The reaction Al* + Ga(CH3)3(g) → [1 Ga in Al's place]* + Al(CH3)3(g) at a top Al atom (originally bonded to 3 O) on uncovered amorphous Al2O3 surface (1.11 nm² supercell) was studied in RPBE//r²SCAN+rVV10 (remark: not checked against measurements; one patch of a glass that a learned potential made), where its calculated reaction energy of the conversion reaction equals 2.02 eV.
Within ωB97M-V//r²SCAN+rVV10, the reaction Ga* + WF6(g) → [1 W in Ga's place, with 3 F adsorbed]* + GaF3(g) at a top Ga atom (originally bonded to 3 O) on bare beta-Ga2O3(010) (1.37 nm² supercell) (remark: not checked against measurements; the surface is metastable, as it has a lower form) is found to have a calculated reaction energy of the conversion reaction of -3.46 eV.